Relaxed structures from a DFT study of EtNH2 adsorbed on bare monoclinic ZrO2(-111)

They can include metastable forms and reference structures, such as a clean host or a free molecule. Learned potentials proposed many of the starting structures, and made any amorphous part.

A slab (C2H7NO72Zr36), relaxed in r2SCAN+rVV10 with the first 36 atoms held:
118
Lattice="11.9703 0 0 -4.9808 11.1149 0 0 0 30" pbc="T T F"
O 8.003 3.232 5
O 2.352 6.937 5
O -3.298 10.642 5
O 10.682 0.442 5.446
O 5.032 4.147 5.446
O -0.619 7.852 5.446
O 4.436 0.532 5.537
O -1.214 4.237 5.537
O 5.106 7.942 5.537
O 8.232 0.659 5.926
Zr 9.528 2.347 5.899
O 2.582 4.364 5.926
Zr 3.877 6.052 5.899
O -3.069 8.069 5.926
Zr -1.773 9.757 5.899
O 1.8 2.027 6.142
O 8.12 5.732 6.142
O 2.47 9.437 6.142
Zr 3.832 2.599 6.155
Zr -1.819 6.304 6.155
Zr 4.501 10.009 6.155
Zr 6.307 0.128 6.431
Zr 0.589 0.353 6.428
Zr 0.657 3.833 6.431
Zr 6.909 4.058 6.428
Zr 6.976 7.538 6.431
Zr 1.258 7.763 6.428
O 5.876 2.143 6.948
O 0.226 5.848 6.948
O 6.546 9.553 6.948
O -0.562 2.257 7.149
O 5.758 5.962 7.149
O 0.108 9.667 7.149
O 8.593 3.098 7.498
O 2.943 6.803 7.498
O -2.708 10.508 7.498
O 3.77 2.954 8.14
O -1.883 6.648 8.132
O 4.44 10.348 8.143
O 6.693 0.207 8.514
O 1.04 3.907 8.51
O 7.356 7.626 8.508
O 0.246 0.302 8.736
O 6.562 4.005 8.736
O 0.912 7.714 8.731
Zr 5.537 2.07 9.047
Zr -0.098 5.77 9.053
Zr 6.206 9.472 9.051
O 4.256 0.472 9.221
O 4.92 7.879 9.239
Zr -0.277 2.28 9.29
O -1.387 4.173 9.253
Zr 6.046 5.992 9.287
Zr 0.391 9.694 9.289
Zr 8.617 3.601 9.514
Zr 2.956 7.289 9.53
Zr -2.683 11.019 9.514
O 9.726 1.713 9.57
O 4.096 5.423 9.6
O -1.571 9.145 9.581
Zr -2.853 7.542 9.746
Zr 8.449 0.119 9.761
Zr 2.79 3.844 9.772
O 1.785 1.896 10.087
O 8.107 5.592 10.067
O 2.448 9.283 10.089
O 7.296 1.973 10.3
O 1.65 5.681 10.284
O -4.005 9.392 10.3
O -1.083 6.713 10.625
O 4.566 2.952 10.663
O 5.251 10.374 10.675
O -0.297 2.647 11.33
O 6.082 6.485 11.311
O 0.398 10.154 11.326
O 8.905 3.628 11.655
O 3.223 7.317 11.7
O -2.409 11.056 11.661
O 8.109 0.03 11.861
O 2.456 3.753 11.882
O -3.181 7.454 11.855
Zr 1.439 1.821 12.38
Zr 7.685 2.046 12.379
Zr 7.757 5.535 12.384
Zr 2.099 9.223 12.382
Zr -3.613 9.474 12.384
Zr 2.033 5.752 12.482
Zr 4.528 3.287 12.64
O 0.015 5.19 12.592
Zr -1.149 6.976 12.611
O 6.564 3.851 12.688
Zr 5.182 10.697 12.659
O 0.239 0.159 12.769
O 0.877 7.542 12.754
O 5.761 1.51 12.869
Zr -1.208 3.539 12.871
Zr 5.145 7.238 12.897
O 6.426 8.934 12.854
Zr -0.521 10.939 12.919
O 4.025 5.322 13.229
O 9.545 1.641 13.287
O -1.757 9.081 13.283
O 3.31 1.745 13.38
O -2.344 5.449 13.387
O 3.98 9.151 13.368
O 0.373 2.756 13.822
O 6.68 6.378 13.812
O 1.011 10.063 13.819
H 1.352 4.222 14.616
N 1.714 5.179 14.77
H 2.632 5.093 15.198
H -0.156 6.012 15.183
H 1.484 7.903 15.278
C 0.804 5.885 15.695
C 1.373 7.223 16.123
H 0.6 5.258 16.569
H 2.345 7.092 16.605
H 0.709 7.703 16.843

A slab (C2H7NO72Zr36), relaxed in r2SCAN+rVV10 with the first 36 atoms held:
118
Lattice="11.9703 0 0 -4.9808 11.1149 0 0 0 30" pbc="T T F"
O 8.003 3.232 5
O 2.352 6.937 5
O -3.298 10.642 5
O 10.682 0.442 5.446
O 5.032 4.147 5.446
O -0.619 7.852 5.446
O 4.436 0.532 5.537
O -1.214 4.237 5.537
O 5.106 7.942 5.537
O 8.232 0.659 5.926
Zr 9.528 2.347 5.899
O 2.582 4.364 5.926
Zr 3.877 6.052 5.899
O -3.069 8.069 5.926
Zr -1.773 9.757 5.899
O 1.8 2.027 6.142
O 8.12 5.732 6.142
O 2.47 9.437 6.142
Zr 3.832 2.599 6.155
Zr -1.819 6.304 6.155
Zr 4.501 10.009 6.155
Zr 6.307 0.128 6.431
Zr 0.589 0.353 6.428
Zr 0.657 3.833 6.431
Zr 6.909 4.058 6.428
Zr 6.976 7.538 6.431
Zr 1.258 7.763 6.428
O 5.876 2.143 6.948
O 0.226 5.848 6.948
O 6.546 9.553 6.948
O -0.562 2.257 7.149
O 5.758 5.962 7.149
O 0.108 9.667 7.149
O 8.593 3.098 7.498
O 2.943 6.803 7.498
O -2.708 10.508 7.498
O 3.772 2.966 8.138
O -1.874 6.661 8.14
O 4.451 10.374 8.136
O 6.691 0.214 8.51
O 1.049 3.92 8.513
O 7.365 7.627 8.51
O 0.244 0.305 8.74
O 6.563 4.013 8.736
O 0.909 7.711 8.739
Zr -0.103 5.769 9.049
Zr 6.213 9.478 9.049
Zr 5.528 2.079 9.063
O 4.246 0.468 9.192
O -1.399 4.179 9.194
O 4.915 7.888 9.18
Zr -0.271 2.297 9.289
Zr 6.04 5.998 9.287
Zr 0.392 9.704 9.284
Zr 8.62 3.611 9.513
Zr 2.967 7.319 9.512
Zr -2.683 11.021 9.519
O 9.749 1.722 9.612
O 4.095 5.436 9.623
O -1.562 9.131 9.609
Zr 8.45 0.128 9.746
Zr 2.822 3.821 9.783
Zr -2.85 7.538 9.755
O 1.778 1.895 10.084
O 8.095 5.599 10.074
O 2.445 9.309 10.06
O 7.308 1.979 10.278
O 1.649 5.68 10.301
O -4.006 9.388 10.3
O 4.55 2.921 10.671
O -1.092 6.639 10.674
O 5.231 10.339 10.674
O -0.242 2.826 11.311
O 6.081 6.572 11.299
O 0.416 10.22 11.306
O 3.245 7.378 11.645
O 8.925 3.65 11.652
O -2.399 11.054 11.658
O 8.112 0.058 11.848
O 2.482 3.765 11.903
O -3.19 7.465 11.863
Zr 7.677 2.071 12.346
Zr 1.437 1.847 12.381
Zr 7.748 5.547 12.35
Zr 2.018 5.796 12.373
Zr 2.097 9.266 12.368
Zr -3.622 9.48 12.377
O 6.536 3.882 12.5
O 0.214 0.176 12.642
Zr 4.504 3.304 12.746
Zr -1.153 7.01 12.654
O 0.877 7.594 12.652
Zr 5.177 10.722 12.651
O 5.764 1.541 12.881
Zr -1.188 3.559 12.906
O 0.098 5.256 12.916
Zr 5.111 7.278 12.888
O 6.438 8.953 12.941
Zr -0.521 10.969 12.903
O 9.546 1.667 13.273
O 3.854 5.462 13.296
O -1.754 9.078 13.278
O 3.3 1.722 13.389
O -2.364 5.462 13.37
O 3.974 9.175 13.359
O 0.332 2.662 13.812
O 6.591 6.29 13.814
O 1.004 10.084 13.808
H 5.618 4.696 14.806
H 7.118 2.896 15.041
N 5.228 3.759 14.973
H 4.413 3.894 15.568
H 5.845 1.914 15.746
C 6.224 2.935 15.676
H 7.005 4.5 16.943
C 6.604 3.488 17.038
H 7.362 2.862 17.511
H 5.736 3.523 17.699

A slab (C2H7NO72Zr36), relaxed in r2SCAN+rVV10 with the first 36 atoms held:
118
Lattice="11.9703 0 0 -4.9808 11.1149 0 0 0 30" pbc="T T F"
O 8.003 3.232 5
O 2.352 6.937 5
O -3.298 10.642 5
O 10.682 0.442 5.446
O 5.032 4.147 5.446
O -0.619 7.852 5.446
O 4.436 0.532 5.537
O -1.214 4.237 5.537
O 5.106 7.942 5.537
O 8.232 0.659 5.926
Zr 9.528 2.347 5.899
O 2.582 4.364 5.926
Zr 3.877 6.052 5.899
O -3.069 8.069 5.926
Zr -1.773 9.757 5.899
O 1.8 2.027 6.142
O 8.12 5.732 6.142
O 2.47 9.437 6.142
Zr 3.832 2.599 6.155
Zr -1.819 6.304 6.155
Zr 4.501 10.009 6.155
Zr 6.307 0.128 6.431
Zr 0.589 0.353 6.428
Zr 0.657 3.833 6.431
Zr 6.909 4.058 6.428
Zr 6.976 7.538 6.431
Zr 1.258 7.763 6.428
O 5.876 2.143 6.948
O 0.226 5.848 6.948
O 6.546 9.553 6.948
O -0.562 2.257 7.149
O 5.758 5.962 7.149
O 0.108 9.667 7.149
O 8.593 3.098 7.498
O 2.943 6.803 7.498
O -2.708 10.508 7.498
O 3.766 2.941 8.133
O -1.881 6.642 8.143
O 4.44 10.362 8.14
O 6.69 0.201 8.51
O 1.036 3.921 8.508
O 7.362 7.616 8.514
O 0.243 0.299 8.736
O 6.562 4.01 8.73
O 0.915 7.711 8.735
Zr 6.207 9.479 9.047
Zr 5.552 2.065 9.053
Zr -0.114 5.767 9.051
O -1.399 4.174 9.241
O 4.927 7.882 9.225
O 4.264 0.468 9.258
Zr -0.274 2.286 9.287
Zr 6.042 5.988 9.29
Zr 0.392 9.689 9.29
Zr 8.607 3.585 9.53
Zr 2.967 7.314 9.514
Zr -2.683 11.01 9.514
O 9.747 1.717 9.599
O 4.078 5.441 9.58
O -1.576 9.122 9.569
Zr 2.797 3.837 9.746
Zr 8.441 0.138 9.77
Zr -2.853 7.527 9.762
O 1.787 1.886 10.068
O 8.097 5.578 10.09
O 2.454 9.306 10.086
O 7.302 1.976 10.28
O 1.645 5.686 10.3
O -4.005 9.382 10.3
O 4.569 3.014 10.624
O -1.069 6.67 10.675
O 5.237 10.363 10.664
O -0.239 2.775 11.311
O 6.045 6.441 11.33
O 0.369 10.044 11.332
O 8.873 3.61 11.699
O 3.238 7.351 11.662
O -2.399 11.038 11.657
O 8.106 0.045 11.88
O 2.469 3.746 11.856
O -3.194 7.438 11.863
Zr 1.436 1.829 12.385
Zr 7.745 5.515 12.392
Zr 2.036 5.769 12.384
Zr 2.106 9.23 12.383
Zr -3.617 9.454 12.38
Zr 7.68 2.044 12.475
O 5.662 1.48 12.57
Zr 4.502 3.27 12.611
Zr 5.195 10.696 12.642
O 0.243 0.144 12.693
Zr -1.139 6.99 12.66
O 6.529 3.832 12.765
O 0.103 5.227 12.849
O 0.908 7.566 12.778
Zr -1.176 3.531 12.895
Zr 5.127 7.233 12.92
O 6.428 8.919 12.867
Zr -0.539 10.947 12.869
O 9.669 1.617 13.234
O 3.891 5.375 13.283
O -1.758 9.05 13.288
O 3.308 1.743 13.39
O -2.34 5.443 13.37
O 3.978 9.155 13.382
O 0.358 2.673 13.812
O 6.657 6.36 13.823
O 1.042 10.172 13.824
H 7.02 0.541 14.661
N 7.342 1.518 14.764
H 5.395 2.157 15.125
H 8.25 1.491 15.219
C 6.373 2.242 15.611
H 6.643 3.3 15.616
H 6.002 0.631 17.002
C 6.285 1.685 17.02
H 7.244 1.772 17.535
H 5.54 2.23 17.603

A slab (C2H7NO72Zr36), relaxed in r2SCAN+rVV10 with the first 36 atoms held:
118
Lattice="11.9703 0 0 -4.9808 11.1149 0 0 0 30" pbc="T T F"
O 8.003 3.232 5
O 2.352 6.937 5
O -3.298 10.642 5
O 10.682 0.442 5.446
O 5.032 4.147 5.446
O -0.619 7.852 5.446
O 4.436 0.532 5.537
O -1.214 4.237 5.537
O 5.106 7.942 5.537
O 8.232 0.659 5.926
Zr 9.528 2.347 5.899
O 2.582 4.364 5.926
Zr 3.877 6.052 5.899
O -3.069 8.069 5.926
Zr -1.773 9.757 5.899
O 1.8 2.027 6.142
O 8.12 5.732 6.142
O 2.47 9.437 6.142
Zr 3.832 2.599 6.155
Zr -1.819 6.304 6.155
Zr 4.501 10.009 6.155
Zr 6.307 0.128 6.431
Zr 0.589 0.353 6.428
Zr 0.657 3.833 6.431
Zr 6.909 4.058 6.428
Zr 6.976 7.538 6.431
Zr 1.258 7.763 6.428
O 5.876 2.143 6.948
O 0.226 5.848 6.948
O 6.546 9.553 6.948
O -0.562 2.257 7.149
O 5.758 5.962 7.149
O 0.108 9.667 7.149
O 8.593 3.098 7.498
O 2.943 6.803 7.498
O -2.708 10.508 7.498
O 3.77 2.961 8.138
O -1.876 6.656 8.14
O 4.449 10.372 8.137
O 6.69 0.214 8.511
O 1.048 3.919 8.513
O 7.364 7.625 8.51
O 0.244 0.304 8.74
O 6.562 4.012 8.735
O 0.909 7.709 8.74
Zr -0.104 5.767 9.049
Zr 6.211 9.477 9.048
Zr 5.528 2.078 9.064
O 4.247 0.467 9.204
O -1.399 4.178 9.2
O 4.916 7.887 9.186
Zr -0.271 2.295 9.289
Zr 6.039 5.996 9.287
Zr 0.392 9.701 9.284
Zr 8.619 3.607 9.513
Zr 2.966 7.317 9.512
Zr -2.684 11.017 9.519
O 9.748 1.721 9.61
O 4.092 5.437 9.616
O -1.567 9.127 9.6
Zr 8.448 0.127 9.749
Zr 2.821 3.821 9.784
Zr -2.851 7.535 9.756
O 1.779 1.892 10.085
O 8.092 5.595 10.076
O 2.445 9.309 10.061
O 7.309 1.98 10.283
O 1.648 5.676 10.303
O -4.009 9.384 10.3
O 4.553 2.934 10.665
O -1.088 6.641 10.675
O 5.229 10.34 10.673
O -0.241 2.82 11.311
O 6.073 6.551 11.305
O 0.403 10.181 11.311
O 3.241 7.375 11.646
O 8.919 3.645 11.656
O -2.403 11.045 11.657
O 8.105 0.055 11.853
O 2.486 3.759 11.907
O -3.192 7.459 11.863
Zr 1.433 1.84 12.381
Zr 7.68 2.072 12.357
Zr 7.744 5.542 12.356
Zr 2.018 5.793 12.375
Zr 2.095 9.26 12.373
Zr -3.626 9.472 12.378
O 6.538 3.87 12.544
O 0.214 0.169 12.647
Zr 4.502 3.282 12.743
Zr -1.153 7.003 12.656
O 0.879 7.588 12.677
Zr 5.176 10.716 12.65
O 5.738 1.523 12.815
Zr -1.186 3.552 12.905
O 0.097 5.249 12.91
Zr 5.108 7.268 12.895
O 6.435 8.945 12.937
Zr -0.532 10.955 12.899
O 9.563 1.656 13.258
O 3.849 5.465 13.305
O -1.759 9.069 13.283
O 3.293 1.708 13.395
O -2.364 5.456 13.373
O 3.972 9.17 13.363
O 0.333 2.659 13.814
O 6.595 6.291 13.819
O 1.008 10.098 13.812
H 7.053 1.622 14.863
H 5.676 4.573 14.869
N 5.088 3.745 15.025
H 7.697 3.259 15.26
H 4.219 4.113 15.401
C 7.106 2.41 15.619
C 5.709 2.85 16.024
H 5.061 1.979 16.142
H 7.636 1.981 16.468
H 5.758 3.358 16.993
